compound & space group & theory & result \\
\hline
Cu2PSe3 & Imm2 & r2SCAN meta-GGA & nearest neighbours (P–Se) 2.27 Å; nearest neighbours (Cu–Se) 2.41 Å \\
Hg2AsF3 & P-1 & r2SCAN+rVV10 & nearest neighbours (As–F) 1.74 Å; nearest neighbours (Hg–Hg) 3.07 Å \\